Computed values

When tetragonal Cu2ZnSnSe4(100) deposited on cubic BaSnO3(100) is calculated with r2SCAN+rVV10 with HSE06 band edges, the valence band offset (Cu2ZnSnSe4 relative to BaSnO3) is 2.32 eV and the conduction band offset (Cu2ZnSnSe4 relative to BaSnO3) is 0.494 eV.